Simulation summary

Br10 Pd1 Y6 (space group P-1) by r²SCAN+rVV10 → 24 component of the elastic stiffness tensor in Voigt notation 0.2 GPa, 25 component of the elastic stiffness tensor in Voigt notation -1.2 GPa, 26 component of the elastic stiffness tensor in Voigt notation -9.4 GPa, 34 component of the elastic stiffness tensor in Voigt notation -10.2 GPa, 35 component of the elastic stiffness tensor in Voigt notation -5.8 GPa, 36 component of the elastic stiffness tensor in Voigt notation 1.6 GPa